First-principles data

GGA-PBEsol run on ordered W0.5Mo0.5N in P3m1 finished: density of states within about 0.4 eV of the Fermi energy = 0.375 states/eV per atom
r²SCAN run on C3HfNZr3 in R3m, neutral antisite hafnium on the zirconium sublattice (HfZr) (site 1 of 3), calculated in a cell of 32 atoms finished: density of states within about 0.4 eV of the Fermi energy = 0.163 states/eV per atom
optB88-vdW run on CoGe2Si2Ti in R3m, neutral titanium self-interstitial (Ti_{i}), calculated in a cell of 24 atoms finished: density of states within about 0.4 eV of the Fermi energy = 0.489 states/eV per atom
GGA-PBE run on HfTaC2 in R-3m, F substituting for C, 1 in 14 finished: density of states within about 0.4 eV of the Fermi energy = 0.273 states/eV per atom
r²SCAN run on La3ThZn2 in Fmm2 finished: density of states within about 0.4 eV of the Fermi energy = 1.081 states/eV per atom, highest Gamma-point phonon wavenumber of the calculated cell = 191.6 cm⁻¹, formation energy referenced to the I4/mcm phases of Th2Zn and La2Zn = 25.58 meV atom⁻¹
rVV10 run on Ga2GeSb2Te7 in P3m1, neutral tellurium-site vacancy (VTe) (site 1 of 7), calculated in a cell of 36 atoms (remark: doubtful: the average over energy may be far from the value at the Fermi level itself, and can even change the other way) finished: density of states within about 0.4 eV of the Fermi energy = 0.412 states/eV per atom
r2SCAN+D3(BJ)-ATM run on HfSe3TaTe in Pm, neutral hafnium-site vacancy (VHf) (next to 3 Se and 3 Te), calculated in a cell of 24 atoms finished: density of states within about 0.4 eV of the Fermi energy = 0.351 states/eV per atom
LDA run on CSi5 in P3m1 finished: density of states within about 0.4 eV of the Fermi energy = 0.136 states/eV per atom
GGA-PBE run on AlC2V in P3m1, tungsten at the vanadium position (W_{V}) (5-fold site), biaxially strained by +2% in the ordered crystal's own (0001) plane, 1 out of 8 finished: density of states within about 0.4 eV of the Fermi energy = 0.352 states/eV per atom
PBE+D3(BJ) run on ordered Zr0.5Ti0.5SSe in P-3m1 finished: density of states within about 0.4 eV of the Fermi energy = 0.204 states/eV per atom, arithmetic mean of the Voigt and Reuss shear moduli = 28.86 GPa, aggregate Young's modulus Y (VRH) = 69.41 GPa, C11 = 122.3 GPa, C12 = 24.23 GPa, C13 = 10.59 GPa
PW91 run on SnSi3C2Ge2 in P3m1, neutral Ge vacancy (site 1 of 2), 32-atom cell (remark: doubtful) finished: density of states within about 0.4 eV of the Fermi energy = 0.177 states/eV per atom
GGA-PBEsol run on AsNb6P5 in Imm2 finished: density of states within about 0.4 eV of the Fermi energy = 0.264 states/eV per atom
GGA-PBE run on CGeSi2 in P3m1, neutral interstitial lithium (Li_{i}), calculated in a cell of 32 atoms finished: density of states within about 0.4 eV of the Fermi energy = 0.200 states/eV per atom
r²SCAN run on SiC in Pm, O substituting for C (site 2 of 6), 1 in 12 finished: density of states within about 0.4 eV of the Fermi energy = 0.085 states/eV per atom
GGA-PBE run on TiS in P63/mmc, neutral S interstitial, 36-atom cell finished: density of states within about 0.4 eV of the Fermi energy = 0.594 states/eV per atom
GGA-PBEsol run on ordered Hf0.75Zr0.25N in P4/mmm, neutral nitrogen-site vacancy (VN) (next to 2 Hf and 4 Zr), calculated in a cell of 32 atoms finished: density of states within about 0.4 eV of the Fermi energy = 0.302 states/eV per atom
r2SCAN+D3(BJ) run on Cu2Al3 in P-3m1, Sn substituting for Al (11-fold site), 11.1% Sn finished: density of states within about 0.4 eV of the Fermi energy = 0.296 states/eV per atom
GGA-PBE run on ordered AlP0.5As0.5 in R-3m, neutral aluminum-site vacancy (VAl), calculated in a cell of 52 atoms finished: density of states within about 0.4 eV of the Fermi energy = 0.360 states/eV per atom
LDA run on Nb2CN in R-3m, neutral N vacancy, 28-atom cell finished: density of states within about 0.4 eV of the Fermi energy = 0.339 states/eV per atom
GGA-PBEsol run on MgGdNi4 in F-43m finished: density of states within about 0.4 eV of the Fermi energy = 0.852 states/eV per atom, spin polarization around the Fermi energy = 5.66 %, maximum atom-resolved spin moment = 6.808 μB
GGA-PBEsol run on ordered Sn0.5Ge0.5 in P63mc, neutral antisite tin on the germanium sublattice (SnGe), calculated in a cell of 36 atoms finished: density of states within about 0.4 eV of the Fermi energy = 0.087 states/eV per atom
LDA run on ScS (scandium monosulfide) in Immm, zirconium at the scandium position (ZrSc), doped with 25% zirconium and biaxially strained by -0.75% in the (110) plane finished: density of states within about 0.4 eV of the Fermi energy = 0.541 states/eV per atom
rev-vdW-DF2 run on rock-salt zirconium nitride in Fm-3m, neutral interstitial hydrogen (H_{i}), calculated in a cell of 32 atoms finished: density of states within about 0.4 eV of the Fermi energy = 0.296 states/eV per atom
PBE+D3(BJ) run on Se4TaW in Pmmn (remark: doubtful) finished: density of states within about 0.4 eV of the Fermi energy = 0.450 states/eV per atom